Simulation summary

According to hybrid DFT (HSE06), a Ga vacancy with added H near the interface of amorphous Al₂O₃ on amorphous InGa₃Zn₂O₈ (distance from interface 1 into the amorphous InGa₃Zn₂O₈: 2.2 Å) (remark: one site in one model; shallow levels aren't counted; the defect moves or rebonds away from this site; includes a wider rearrangement of the stack) has a stable charge state q at E_F = E_V (amorphous InGa₃Zn₂O₈) of 2 e and a q(E_F = E_CBM), a-InGa₃Zn₂O₈ of -2 e.

According to HISS, an O vacancy with added NH near the a-HfO₂/a-InGa₃Zn₂O₈ interface (distance from interface 1 into the amorphous HfO₂: 0.2 Å) (remark: one site in one model; shallow levels aren't counted; the passivant doesn't stay bonded at the defect; includes a wider rearrangement of the stack) has a stable charge state q at E_F = E_V (amorphous InGa₃Zn₂O₈) of 4 e and a q(E_F = E_CBM), a-InGa₃Zn₂O₈ of 0.00 e.